| crystal | symmetry | case | theory | Ca–N distance to the 3 nearest N neighbors [Å] | spring constant along the Ca–N axis for each of the 3 nearest N atoms [eV/Å²] | 4th shortest Ca–N interatomic distance [Å] | Ca–N stretching force constant for the 4th nearest N atom [eV/Å²] |
|---|---|---|---|---|---|---|---|
| wurtzite GaN | P63mc | Ca on Ga's site, charge -1 | r²SCAN | 2.22 | 8.1 | 2.25 | 7.1 |